Calculated properties

r2SCAN predicts that In2ZnCu2S5 (#8) has an elastic constant (C11) of 123 GPa, an elastic constant (C12) of 40.2 GPa, an elastic constant (C13) of 58.2 GPa, an elastic constant (C22) of 124 GPa, an elastic constant (C23) of 60.5 GPa and an elastic constant (C33) of 102 GPa.

r2SCAN+rVV10 and r2SCAN predicts that TlSbP2Se6 (#4) has an elastic constant (C44) of 18.2 GPa, an elastic constant (C55) of 13.6 GPa, an elastic constant (C66) of 10.8 GPa, an elastic constant (C15) of 2.8 GPa, an elastic constant (C25) of -0.3 GPa and an elastic constant (C35) of 1.1 GPa.

r2SCAN+rVV10 and r2SCAN predicts that ordered W0.5Mo0.5Se2 (#187) has an elastic constant (C11) of 195 GPa, an elastic constant (C12) of 44.3 GPa, an elastic constant (C13) of 11.2 GPa, an elastic constant (C33) of 48.1 GPa and an elastic constant (C44) of 15.9 GPa.

r2SCAN+U and HSE06 gives Mn2(PO4)Cl (Pna21) an elastic constant (C44) of 31.6 GPa, an elastic constant (C55) of 27.8 GPa and an elastic constant (C66) of 22.8 GPa.

r2SCAN predicts that α-Pb3V2O8 (C2) has an elastic constant (C44) of 20.9 GPa, an elastic constant (C55) of 26.0 GPa, an elastic constant (C66) of 21.1 GPa, an elastic constant (C15) of 10.0 GPa, an elastic constant (C25) of -5.2 GPa and an elastic constant (C35) of -20.9 GPa.

r2SCAN predicts that Ag2SrGeSe2S2 (#5) has an elastic constant (C44) of 15.9 GPa, an elastic constant (C55) of 9.3 GPa, an elastic constant (C66) of 18.8 GPa, an elastic constant (C15) of 0.8 GPa, an elastic constant (C25) of -2.7 GPa and an elastic constant (C35) of 2.6 GPa.

r2SCAN+rVV10 and r2SCAN gives Ag2CdSnS4 (I-42m) an elastic constant (C11) of 69.9 GPa, an elastic constant (C12) of 57.8 GPa, an elastic constant (C13) of 55.6 GPa, an elastic constant (C33) of 74.8 GPa, an elastic constant (C44) of 16.4 GPa and an elastic constant (C66) of 22.4 GPa.

r2SCAN gives NaP (P212121) an elastic constant (C44) of 10.4 GPa, an elastic constant (C55) of 24.6 GPa and an elastic constant (C66) of 8.7 GPa.

r2SCAN+U and HSE06 predicts that CrAlCa2O5 (#46) has an elastic constant (C11) of 251 GPa, an elastic constant (C12) of 109 GPa, an elastic constant (C13) of 73.3 GPa, an elastic constant (C22) of 276 GPa, an elastic constant (C23) of 96.9 GPa and an elastic constant (C33) of 261 GPa.

r2SCAN gives gamma-CaP2O6 (Cc) an elastic constant (C11) of 108 GPa, an elastic constant (C12) of 50.1 GPa, an elastic constant (C13) of 45.2 GPa, an elastic constant (C22) of 136 GPa, an elastic constant (C23) of 47.6 GPa and an elastic constant (C33) of 84.5 GPa.

r2SCAN predicts that ordered Hf0.5Zr0.5O2 (#109) has an elastic constant (C11) of 443 GPa, an elastic constant (C12) of 22.6 GPa, an elastic constant (C13) of 153 GPa, an elastic constant (C33) of 477 GPa, an elastic constant (C44) of 104 GPa and an elastic constant (C66) of 40.1 GPa.

r2SCAN predicts that TaCaO2N (#26) has an elastic constant (C11) of 380 GPa, an elastic constant (C12) of 97.6 GPa, an elastic constant (C13) of 92.8 GPa, an elastic constant (C22) of 304 GPa, an elastic constant (C23) of 89.2 GPa and an elastic constant (C33) of 298 GPa.

r2SCAN+rVV10 and r2SCAN predicts that ordered InAs0.75P0.25 (#25) has an elastic constant (C11) of 109 GPa, an elastic constant (C12) of 28.9 GPa, an elastic constant (C13) of 50.0 GPa, an elastic constant (C22) of 109 GPa, an elastic constant (C23) of 50.0 GPa and an elastic constant (C33) of 88.3 GPa.

r2SCAN+rVV10 and r2SCAN gives kesterite SnZnAg2Te4 an elastic constant (C11) of 59.7 GPa, an elastic constant (C12) of 40.4 GPa, an elastic constant (C13) of 40.7 GPa, an elastic constant (C33) of 57.6 GPa, an elastic constant (C44) of 21.0 GPa and an elastic constant (C66) of 21.7 GPa.

r2SCAN and HSE06 predicts that ZrMg2BiO6 (#146) has an elastic constant (C15) of -3.1 GPa.

r2SCAN gives TiCaSi2O7 (#5) an elastic constant (C11) of 298 GPa, an elastic constant (C12) of 101 GPa, an elastic constant (C13) of 120 GPa, an elastic constant (C22) of 220 GPa, an elastic constant (C23) of 127 GPa and an elastic constant (C33) of 257 GPa.